Simulation summary

Crystal; Space group; Case; Functional; Remark; Result
Ti4Ni2Si3Ge; Amm2; -; GGA-PBEsol; -; volume 14 A^3/atom
SbAl7P2As6; No. 6; -; LAK; doubtful; hole effective mass (harmonic mean over directions) 0.639 m_0
Y2Si2O7; P21/m; +0.5% biaxial strain in the (010) plane; MACE-MPA-0 (machine-learned potential); -; "E_strained − E_unstrained 0.341 meV per atom; average in-plane stress (σxx + σyy)/2 (tensile > 0) 0.825 GPa"
HCdOF; No. 31; -; DFT-LDA; doubtful: it includes the strain energy of another functional's geometry; ΔEf -1.8 eV atom⁻¹